[hybrid DFT (HSE06)] α-dilithium oxide, point defect Ru_Li, site fraction 1/32: lattice parameter a = 4.629 Å, average of the 4 shortest interatomic distances from the doping site = 2.211 Å, relative change in mean atomic volume = 3.792 %
[DFT (r2SCAN)] rhombohedral Mg2Cd2S3Se (R3m), point defect Au_Cd (next to 1 S and 3 Se), site fraction 1/8: lattice parameter a = 4.099 Å, c-axis lattice parameter = 40.64 Å, average of the 4 shortest interatomic distances from the doping site = 2.559 Å, relative change in mean atomic volume = -0.854 %
[DFT (r2SCAN)] Pt2S3Se, V substituting for Pt (site 3 of 3) in a sheet, 1 in 12: lattice parameter a = 3.561 Å, b = 12.34 Å, vertical height h between the lowest and highest atoms = 3.002 Å, average of the 6 shortest interatomic distances from the doping site = 2.455 Å, relative change in area per atom = -0.779 %
[DFT (r2SCAN)] tetragonal Ti4WCo3 (P4/mmm), point defect Hf_Ti (next to 4 Co, 6 Ti and 4 W), site fraction 1/16: lattice parameter a = 3.046 Å, c-axis lattice parameter = 11.94 Å, average of the 14 shortest interatomic distances from the doping site = 2.869 Å, relative change in mean atomic volume = 1.194 %
[DFT (r2SCAN)] hexagonal pentaniobium trisilicide (P63/mcm), point defect W_Si, 5.56% W-doped: lattice parameter a = 7.550 Å, c-axis lattice parameter = 5.275 Å, average of the 11 shortest interatomic distances from the doping site = 2.791 Å, relative change in mean atomic volume = 0.757 %
[DFT (r2SCAN)] cubic MgHfNiCu (F-43m), point defect Mn_Cu, site fraction 1/8: lattice parameter a = 6.218 Å, average of the 8 shortest interatomic distances from the doping site = 2.656 Å, relative change in mean atomic volume = -0.448 %
[DFT (r2SCAN)] orthorhombic MgZn3Ga2 (Immm), point defect In_Mg, site fraction 1/6: lattice parameter a = 4.098 Å, b = 7.966 Å, c-axis lattice parameter = 12.56 Å, average of the 15 shortest interatomic distances from the doping site = 3.096 Å, relative change in mean atomic volume = 1.519 %
[DFT (PBEsol)] tetragonal GdSnO (P4/nmm), point defect Cl_O, site fraction 1/8: lattice parameter a = 4.005 Å, c-axis lattice parameter = 7.826 Å, average of the 4 shortest interatomic distances from the doping site = 2.549 Å, relative change in mean atomic volume = 3.292 %